Simulation summary

When a C atom (in C8H21N3Ta; bonded to 2 H, N and C; one of 2 alike) of the adsorbed product of the step N-Ta(NtBu)(NEt2)2* + NH3 → N-Ta(NtBu)(NH2)(NEt2)* + HNEt2 (earlier: Ta(NtBu)(NEt2)3 binds at N-H and loses NEt2 as HNEt2) on β-Si₃N₄(0001) (6.0 NH₂/nm², 6.0 NH/nm²) (coverage 0.67 × 10¹⁴ cm⁻²) is calculated with HSE06 ΔSCF on r2SCAN+rVV10 geometries (remark: its lab check passed, but had no case like this; the product may have lower forms), the binding energy Eb of the carbon 1s level with respect to the vacuum level of the surface without adsorbates (calibrated to one measured line) is 290.13 eV.